With LDA, we obtain for WMo$_{3}$S$_{8}$ (Imm2, orthorhombic) (remark: doubtful) a m$_{e}$* of 0.55 m0.
Calculations on YSi2TaO8 (I-4m2) with r2SCAN+D3(BJ)-ATM yield a m$_{e}$* of 2.09 m0.